[DFT-r2SCAN] 4H-silicon carbide, F in an interstitial position paired with a Mg substitutional on Si, 4H polytype, charge +1, C1 but nearly Cs symmetry, atom: the defect's F, with 1 C and 1 Mg as neighbours (remark: the ground state's spin is unsure): single-atom spring constant k_max along the stiffest direction with all other atoms clamped = 40.0 eV/Å², second-largest eigenvalue of the single-atom Hessian (all other atoms frozen) = 3.35 eV/Å², smallest eigenvalue of the on-site force-constant matrix with all other atoms held fixed = 1.79 eV/Å²